| crystal | case | method | remark | result |
|---|---|---|---|---|
| CH3C(C)CC(CH2)CH2* → CH3C(C)CC(CH)CH2* + H* on Ru(10-15) | - | harmonic transition-state theory on optB88-vdW//rev-vdW-DF2 | the same calculation in rev-vdW-DF2 missed its lab check on barriers | log10 of the forward rate constant in s⁻¹ (200 °C) 7.0; log10 of the forward rate constant in s⁻¹ (300 °C) 8.0; log10 of the forward rate constant in s⁻¹ (400 °C) 8.8; log10 of the backward rate constant in s⁻¹ (300 °C, per site at unit coverages) 6.5 |
| reaction Mo(PhEt)2* → Mo(cyclo[C(CHCH3)CHCHCHCHCH])(PhEt)* + H* on Mo(110) precovered with 0.6 PhEt per nm² | 1.75 nm² cell, PhEt: ethylbenzene | harmonic transition-state theory on rev-vdW-DF2 | this method missed its lab check on clean surfaces' barriers; may be too fast, as any rise to the separated fragments isn't counted | log10 of the forward rate constant in s⁻¹ (200 °C) 12.3; log10 of the forward rate constant in s⁻¹ (300 °C) 12.5; log10 of the forward rate constant in s⁻¹ (400 °C) 12.6 |